Computed values

## gaseous RhHCl2
PBE0-D3(BJ) results
remark: a ground state's spin is unsure
ΔE_S–T (E_singlet − E_triplet): 19.3 kJ/mol

## Al on In's site with added H near the interface of amorphous HfO2 on amorphous In3GaZn2O8, 1.5 Å into the amorphous In3GaZn2O8 from interface 1
HISS results
remark: one site in one model; a metastable level in HSE06; the same calculation in HSE06 missed its lab check
E_t − E_v (0/-1), a-In3GaZn2O8: 1.64 eV

## freestanding (101)-oriented HfO2 thin film 7 cation layers thick, cut from the ferroelectric orthorhombic Pca2_1 phase, c as the polar axis, unpassivated
r2SCAN+rVV10 results
remark: not checked against measurements; it may have no barrier to the lower form; only metastable
mean metal–ligand bond distance ⟨d⟩ in metal layer 7 numbered from the positive polar face: 2.063 Å

## amorphous Mo65Al35, melt-quenched
r2SCAN on PBEsol geometries results
remark: a learned potential made the glass
approximate Mo share of the PDOS at E_F: 97 %
approximate Al share of the PDOS at E_F: 3 %

## PdSb2 (Pa-3), r2SCAN structure
LAK results
ρ₀λ product (constant mean free path approximation): 31.7 ×10⁻¹⁶ Ω m²

## mono-H-terminated Si(111), one H per top-layer Si, etch step F2(g) → F (on a further H) + F (on a further Si), with the surface's Si-H parted, which frees HF (the first reaction of F2 near the Si-Si back bond of (*Si)SiF3), lateral cell area of 1.15 nm²
r2SCAN+rVV10 results
remark: this method missed its lab check on barriers; another bond may react more easily; no saddle was found
transition-state energy relative to the initial state of the path: 0.00 eV

## hydrogen interstitial in low-density a-InGaZnO4 with a density of 4.75 g cm⁻³, averaged over samples, Fermi level at E_C, chemical potential from ½H2
r2SCAN meta-GGA results
remark: a learned potential made the glass; the activation energy is too high, to judge by measurements
combined formation (lowest) and long-range migration energy, E_f + E_b, in the +1 charge state: 0.41 eV

## wurtzite ZnO with 25% Ca on the cation sublattice, (0001) thin film under 0% biaxial strain, one quasirandom Zn36Ca12O48 supercell, monodomain state
r2SCAN meta-GGA results
remark: not checked against measurements
piezoelectric modulus e33: 1.76 C/m2
piezoelectric modulus e31: -0.62 C/m2
piezoelectric modulus e15: -0.43 C/m2
thin-film piezoelectric stress constant e31,f (clamped): -1.91 C/m2

## tantalum(III) nitride (TaN) (P-6m2), random distribution of H on the N sublattice, 11.8 defects per 100 lattice sites, i.e. 24% of the N sublattice
r2SCAN on PBEsol geometries results
remark: many defects may have changed form on relaxing; not fully relaxed
N(E_F): 0.25 states/(eV atom)

## C* on Si-terminated tetragonal WSi2(112)
rev-vdW-DF2 results
remark: this method missed its lab check; the surface itself rearranges
ΔE_form (ref. CH4(g) and H2(g)): 2.14 eV

## nickel digermanide (NiGe2) (Cmce), r2SCAN-optimized geometry, lattice parameters a > b > c
PBEsol + Boltzmann transport with a constant mean free path results
remark: not checked against measurements
transverse Lorentz-force magnetoresistance Δρ/ρ (mean over three axes, B × MFP = 100 T nm): 2.4 %
transverse Lorentz-force magnetoresistance Δρ/ρ (mean over three axes, B × MFP = 1000 T nm): 59 %
longitudinal orbital MR ratio [ρ(B) − ρ(0)]/ρ(0) at Bℓ = 100 T nm, three-axis mean: 0.94 %
longitudinal orbital MR ratio [ρ(B) − ρ(0)]/ρ(0) at Bℓ = 1000 T nm, three-axis mean: 17 %

## Cu2O(100) with 5.6 bridging OH per nm² (a model of copper's native oxide), RuO4 adsorbed, 1.43 nm² cell
transition-state theory on rev-vdW-DF2//r2SCAN+rVV10 results
remark: not checked against measurements; an electron probably moves on adsorption; its electronic state is in doubt
Arrhenius activation energy of molecular desorption at 250 °C: 1.41 eV
lg(k_des/s⁻¹), molecular desorption, T = 150 °C: -0.8
lg(k_des/s⁻¹), molecular desorption, T = 250 °C: 2.4
lg(k_des/s⁻¹), molecular desorption, T = 350 °C: 4.6
lg(k_des/s⁻¹), molecular desorption, T = 450 °C: 6.1

## elementary step AlH(CH3)2Br* + * → Al(CH3)2Br* + H* on Al3Ta(110) with Al termination
optB88-vdW//rev-vdW-DF2 results
remark: the same calculation in rev-vdW-DF2 missed its lab check
forward barrier E_a,fwd, referenced to the adsorbed reactant: 0.55 eV

## methylated a-SiO2 (SiOCH model) with 2.8 Si-CH3 and 1.4 OH per nm², reaction C6H15Si* + H2 → C6H16Si + H* at a full inhibitor layer of butyl(dimethylamino)dimethylsilane (bound by SiMe2(nBu)(NMe2) + H* → SiC6H15* + C2H7N; 0.7 per nm²), 1.45 nm² slab cell, gas phase at 10 Pa
transition-state theory on r2SCAN+rVV10 results
remark: this method missed its lab check on layers' densities and losses; one patch of a glass that a learned potential made; the slab may have a lower form
k_B T² d ln k/dT for the reaction from the adsorbed state at 250 °C: 2.56 eV
log10 A (s⁻¹), reaction from the adsorbed state, 250 °C: 8.2
log k (base 10, k in s⁻¹) for the surface reaction from the adsorbed state at 250 °C: -16.4
log10 of the reverse rate constant in s⁻¹ at 250 °C: -1.5
Arrhenius activation energy for product desorption into the gas phase at 250 °C: 0.47 eV
log₁₀ of the Arrhenius prefactor for desorption of the gaseous reaction product, in s⁻¹, at 250 °C: 17.5

## single P impurity on a subsurface Co site 4.0 Å deep in ferromagnetic Co(0001)
rev-vdW-DF2 results
remark: this method missed its lab check on pure metals
reaction energy for substituting P for Co, consuming PH3(g) and releasing 3/2 H2(g) and ferromagnetic Co(s): -0.88 eV

## amorphous 1:3:6 indium-gallium-zinc oxide, O atom (bonded to 1 In, 1 Ga and 2 Zn at 1.85 to 2.24 Å), pristine, quenched model 2
HSE06 on r2SCAN geometries results
remark: such values missed their lab check; a learned potential made the glass
¹⁷O quadrupole coupling constant (C_Q): -2.16 MHz

## surface step CHCH(CH)O* + O* → CHCH(C)O* + OH* on the (211) face of iridium
RPBE//rev-vdW-DF2 results
E_act vs. separately adsorbed reactants: 1.85 eV

## otherwise hydrogen-terminated Si(001) 2x1 surface, reaction H* + Cl* → HCl(g) (recombinative desorption) at neighbouring atoms of two dimers in one row (Si-H and Ge-Cl), 2.36 nm² slab cell
HSE06-D3(BJ)//r2SCAN+rVV10 with a ωB97M-V cluster correction results
remark: not checked against measurements
reaction energy to the adsorbed products, before desorption: 2.74 eV

## gas-phase reaction Mo((CH3)3CN)2Cl2 → Mo((CH3)3CN)Cl2 + (CH3)3CN
optB88-vdW//PBE0-D3(BJ) results
remark: not checked against measurements; a species has a lower, rearranged form
heat of reaction, ΔH, at 298 K: 474.4 kJ/mol

## SiI3OCH(CH3)2* on Si-terminated C54-TiSi2(111)
r2SCAN+rVV10//rev-vdW-DF2 results
remark: the same calculation in rev-vdW-DF2 missed its lab check
adsorption energy, with more negative values meaning stronger binding: -0.80 eV
formation energy with respect to gaseous CH4, H2O, SiH4, HI and H2: -1.52 eV

## GaMe3 adsorbed on β-Si3N4(0001) with 6.0 OH and 6.0 NH per nm², coverage 0.67 × 10¹⁴ cm⁻², molecular state
ωB97M-V//r2SCAN+rVV10 results
remark: not checked against measurements; the surface is metastable, as it has a lower form
E_ad (negative values indicate attraction to the surface): -0.80 eV

## gaseous TaCl, name: tantalum monochloride
B2GP-PLYP-D3(BJ)//ωB97X-D3(BJ) results
remark: the singlet is spin-contaminated, so the true gap is probably about twice this; a ground state's spin is unsure; spin-contaminated
relative electronic energy of the singlet (triplet = 0): 0.27 eV

## Si–N bond cleavage by H3PO4 together with H3O⁺ in the silicon nitride cluster model Si(NHSiH3)2(OH)-NHSiH3 in aqueous solution, associative mechanism, not the lowest pathway located, 3 additional explicit waters, preformed etchant complex at 1 mol/L
LC-ωPBE-D3(BJ)/SMD//B3LYP-D4 results
remark: this method missed its lab check; ωB97M-V's Si-N barriers are far below those from measured etch rates
effective activation Gibbs energy at 25 °C (maximum rise above the lowest preceding minimum, reactants included): 40.1 kJ/mol

## H–As pair (neutral atoms, isolated), lowest electronic state found, classical scattering, repulsive part of the potential, vs. center-of-mass energy
scalar-relativistic ωB97M-V results
remark: not checked against measurements
transport cross-section σ_tr at E = 100 eV: 0.884 Å²
transport cross-section σ_tr at E = 300 eV: 0.382 Å²
transport cross-section σ_tr at E = 1000 eV: 0.135 Å²
transport cross-section σ_tr at E = 3000 eV: 0.0427 Å²